hydroxylated monoclinic ZrO2(-111), with 4.5 bridging OH per nm², reaction O-H* + Ru(EtCp)2 → O-Ru(EtCp)* + EtCpH (Ru(EtCp)2 = bis(ethylcyclopentadienyl)ruthenium) at a full inhibitor layer of butanethiol (bound by BuSH + OH* → C4H9S* + H2O; 3.0 per nm²), less one molecule per cell,, 1.33 nm² cell by optB88-vdW//r2SCAN+rVV10 (remark: not checked against measurements; other bonds change too) -> energy change of reaction from isolated reactants to adsorbed products 0.77 eV, net reaction energy with reactants and products at infinite separation 0.91 eV
bare Mo(110) surface, reaction Ta(NMe2)5 → TaC8H23N4* + C2H6N* + H* (in which further bonds part too; Ta(NMe2)5 = pentakis(dimethylamido)tantalum), 1.12 nm² surface unit cell by rev-vdW-DF2//r2SCAN+rVV10 (remark: not checked against measurements; other bonds change too) -> reaction energy to the adsorbed products relative to the separated reactants (annealed surface) -4.20 eV
bare Ru(0001), reaction HfCl4 → HfCl3* + Cl* at a full inhibitor layer of thiophene (bound by thiophene → C4H4S*; 2.5 per nm²), less one molecule per cell,, 1.57 nm² cell by rev-vdW-DF2//r2SCAN+rVV10 (remark: not checked against measurements) -> energy change of reaction from isolated reactants to adsorbed products -2.10 eV
Si(110) slab with one H adsorbed on each Si atom of the top layer, reaction Si-H* + AsH3 → Si-AsH2* + H2, 1.25 nm² surface unit cell by optB88-vdW//r2SCAN+rVV10 (remark: not checked against measurements) -> energy change of reaction from isolated reactants to adsorbed products -0.48 eV, net reaction energy with reactants and products at infinite separation -0.41 eV, energy of desorption of the volatile product 0.06 eV
amorphous SiO2 with 4.1 OH per nm², reaction O-H* + HfCp2Cl2 → O-Hf(C5H5)Cl2* + CpH (HfCp2Cl2 = dichlorobis(cyclopentadienyl)hafnium) at a full inhibitor layer of (dimethylamino)trimethylsilane (bound by SiMe3(NMe2) + H* → SiC3H9* + C2H7N; 2.8 per nm²), 1.45 nm² cell by rev-vdW-DF2//r2SCAN+rVV10 (remark: not checked against measurements; a spectator ligand has slipped on or left its metal; one patch of a glass that a learned potential made; the slab has a lower form) -> energy change of reaction from isolated reactants to adsorbed products 3.06 eV
the reaction PH2* → PH* + H* on Al/Rh-terminated RhAl(110) by optB88-vdW//rev-vdW-DF2 (remark: not checked against measurements) -> ΔE of reaction with adsorbates at infinite separation 0.06 eV
a-HfO2 with an OH site density of 6.7 sites/nm², reaction O-H* + Ru(EtCp)2 → O-Ru(EtCp)* + EtCpH (Ru(EtCp)2 = bis(ethylcyclopentadienyl)ruthenium) at a full inhibitor layer of (dimethylamino)trimethylsilane (bound by SiMe3(NMe2) + H* → SiC3H9* + C2H7N; 2.5 per nm²), less one molecule per cell,, 1.19 nm² surface unit cell by ωB97M-V//r2SCAN+rVV10 (remark: not checked against measurements; one patch of a glass that a learned potential made) -> energy change of reaction from isolated reactants to adsorbed products 0.96 eV, net reaction energy with reactants and products at infinite separation 1.42 eV
reaction Mo(OH)* → Mo* + OH* on Mo/N-terminated β-Mo2N(001) by rev-vdW-DF2 (remark: this method puts whole depositions too far uphill) -> ΔE of reaction with adsorbates at infinite separation 0.71 eV
C2H5* → CH3* + CH2* on the Ni/Si-terminated NiSi(010) surface (b < a < c) by optB88-vdW//rev-vdW-DF2 (remark: not checked against measurements) -> ΔE of reaction with adsorbates at infinite separation -0.39 eV
Al(C2H5)3Cl(ads) + Ti(CH3)Cl2(ads) → Al(C2H5)2Cl(ads) + Ti(C2H5)(CH3)Cl2(ads) on Al-terminated γ-TiAl(110) by optB88-vdW//rev-vdW-DF2 (remark: this method puts whole depositions too far uphill) -> ΔE of reaction with adsorbates at infinite separation -0.65 eV
otherwise chlorine-covered germanium (001)-(2×1) surface, reaction H* + H* → H2(g) (recombinative desorption) at the two atoms of one dimer (Ge-H and Ge-H), surface cell area 2.56 nm² by rev-vdW-DF2//r2SCAN+rVV10 (remark: not checked against measurements) -> reaction energy including product desorption 0.94 eV, surface reaction energy excluding product desorption 0.84 eV, energy required to desorb the gaseous product 0.10 eV
CH3C(O)NCH2* + O* → CH3C(O)NCH* + OH* step on the (111) surface of Rh by RPBE//rev-vdW-DF2 (remark: not checked against measurements) -> ΔE of reaction with adsorbates at infinite separation 0.45 eV
the reaction EtCpH* → (EtCp)* + H* on Ir(211), EtCpH: 1-ethylcyclopentadiene by RPBE//rev-vdW-DF2 (remark: not checked against measurements) -> ΔE of reaction with adsorbates at infinite separation -0.21 eV
the reaction AlH3Cl* + ScCl2* → AlH2Cl* + ScHCl2* on Al/Sc-terminated Al3Sc(111) by RPBE//rev-vdW-DF2 (remark: this method puts whole depositions too far uphill) -> ΔE of reaction with adsorbates at infinite separation -0.35 eV
SiCl3CH2CHCH2* dissociation into CH2CHCH2* and SiCl3* on the Co/Si-terminated CoSi2(110) surface by optB88-vdW//rev-vdW-DF2 (remark: not checked against measurements) -> ΔE of reaction with adsorbates at infinite separation -0.19 eV
clean RuO2(110) surface, etch step HCl(g) → Cl (on 1 Ru) + H (on 1 O) (HCl splitting its H-Cl bond, starting over Ru and O), surface unit cell of 1.18 nm² by RPBE//r2SCAN+rVV10 (remark: not checked against measurements; its electronic state is in doubt; r2SCAN+rVV10's magnetism here may be an artefact) -> reaction energy referenced to the separated reactants -1.36 eV
elementary step CCN* + * → C2* + N* on Al3Ti(110) with Al termination by optB88-vdW//rev-vdW-DF2 (remark: not checked against measurements) -> ΔE of reaction with adsorbates at infinite separation 0.08 eV
the reaction Si2H6* → 2 SiH3* on Co/Si-terminated CoSi(100) by optB88-vdW//rev-vdW-DF2 (remark: not checked against measurements) -> ΔE of reaction with adsorbates at infinite separation -0.13 eV
SiF2N(CH3)2_ad → SiFN(CH3)2_ad + F_ad on IrSi (011) (Si-terminated, axes b < a < c) by optB88-vdW//rev-vdW-DF2 (remark: not checked against measurements) -> ΔE of reaction with adsorbates at infinite separation -0.18 eV
CH3C(CH2)NC(CH3)NC(CH2)CH2* + O* → CH3C(CH)NC(CH3)NC(CH2)CH2* + OH* step on the (111) surface of Cu by RPBE//rev-vdW-DF2 (remark: not checked against measurements) -> ΔE of reaction with adsorbates at infinite separation -0.20 eV
porous organosilica glass (SiCOH) with Me/Si = 2/3 (simulation cell: Si27C18O45H54), reaction Si-CH3 + HCl → Si-Cl + CH4 of one molecule with one Si-CH3 bond, scission of a representative 1.83 Å bond, with 3 O and 1 C around the attacked silicon and 3 H and 1 Si around the leaving carbon, whose other bonds lie 110°, 111° and 111° from it by PBE0-D3(BJ) on r2SCAN+rVV10 geometries (remark: the same calculation in r2SCAN+rVV10 missed its lab check on reaction energies; the glass is a bond-switching model) -> energy of reaction (referenced to the free gas and pristine glass, with the byproduct desorbed to the gas phase, negative when favorable) -0.88 eV
CH2NH* dissociation into CH2* and NH* on Ni(111) by RPBE//rev-vdW-DF2 (remark: not checked against measurements) -> ΔE of reaction with adsorbates at infinite separation -0.40 eV
the reaction CHCHCHCHCO* → CCHCHCHCO* + H* on Co(0001) by RPBE//rev-vdW-DF2 (remark: not checked against measurements) -> ΔE of reaction with adsorbates at infinite separation -0.08 eV
clean MgO(100) surface, ligand transfer O* + SOCl2 → O-SOCl* + Cl*, which hands Cl to a top Mg atom (originally bonded to 5 O), surface unit cell of 1.41 nm² by RPBE//r2SCAN+rVV10 (remark: not checked against measurements; the ligand ends on another atom) -> reaction energy referenced to the separated reactants -0.09 eV
the reaction CCCCC* → CCC* + C2* on Al-terminated θ-CuAl2(001) by optB88-vdW//rev-vdW-DF2 (remark: not checked against measurements; the surface itself rearranges) -> ΔE of reaction with adsorbates at infinite separation 0.29 eV
bare W(110), reaction MoO2Cl2 → MoO2Cl* + Cl* at a full inhibitor layer of trimethoxy(propyl)silane (bound by Si(nPr)(OMe)3 → SiC5H13O2* + CH2O* + ½ H2; 2.0 per nm²), 1.48 nm² cell by optB88-vdW//r2SCAN+rVV10 (remark: not checked against measurements; the inhibitors move aside, over an unknown barrier) -> energy change of reaction from isolated reactants to adsorbed products -1.98 eV
CO2_ad → CO_ad + O_ad on PtSi (011) (Si-terminated, axes b < a < c) by r2SCAN+rVV10//rev-vdW-DF2 (remark: not checked against measurements; the surface itself rearranges) -> ΔE of reaction with adsorbates at infinite separation 0.15 eV
*CCCHCC → *CCCCC + *H on the Al/Co-terminated CoAl(110) facet by rev-vdW-DF2 (remark: not checked against measurements) -> ΔE of reaction with adsorbates at infinite separation 0.65 eV
H-covered Si0.5Ge0.5(100) surface (2×1, 1 H on each dimer atom), etch step (*Si)SiF3 + HF(g) + H2O(g) → *SiH + H2O(g) + SiF4(g) (HF breaking the last Si-Si back bond, with H2O as the proton's relay; once the site has reacted with 2 HF), 1.22 nm² cell, at the silicon atom that initially has bonds of 1.58, 1.59 and 1.59 Å to fluorine and 2.33 Å to silicon and loses the 2.33 Å bond by HSE06-D3(BJ)//r2SCAN+rVV10 (remark: not checked against measurements; may include the relief of strain in an etched pit; one random arrangement of the alloy) -> reaction energy ΔE_r (free reactants → free products) -1.21 eV, energy of the adsorbed products relative to the separated reactants -1.83 eV, energy required to desorb both gaseous products 0.62 eV
a-Ta2O5 with an OH site density of 4.7 sites/nm², reaction Mo(PhEt)2 → Mo(PhEt)* + PhEt (Mo(PhEt)2 = bis(ethylbenzene)molybdenum), 1.27 nm² surface unit cell by rev-vdW-DF2//r2SCAN+rVV10 (remark: not checked against measurements; one patch of a glass that a learned potential made; the slab has a lower form) -> net reaction energy with reactants and products at infinite separation 0.21 eV
Si-rich a-SiN:H with 13 at.% H (Si52N56H16 model), reaction Si-Si + H2O → Si-OH + H-Si of one molecule with one Si-Si bond, at one representative 2.5 Å bond, attacked Si coordinated to 3 N and 1 Si, leaving Si coordinated to 3 N and 1 Si at 81°, 109° and 133° to that bond by r2SCAN on r2SCAN+rVV10 geometries (remark: the same calculation in r2SCAN+rVV10 missed its lab check on reaction energies; the glass is a bond-switching model; the attacked bond doesn't fully break) -> energy change on reaction, starting from the free gas and the gas-free glass (negative when favoured) -0.26 eV
clean TiN(100) surface, reaction MoO2Br2 → MoO2Br* + Br* at a full inhibitor layer of butanethiol (bound by BuSH → C4H9S* + ½ H2; 5.6 per nm²), less one molecule per cell,, 1.78 nm² surface unit cell by r2SCAN+rVV10 (remark: not checked against measurements; other bonds change too; the inhibitors move aside, over an unknown barrier; the reference layer relaxed to a lower form) -> energy change of reaction from isolated reactants to adsorbed products -2.56 eV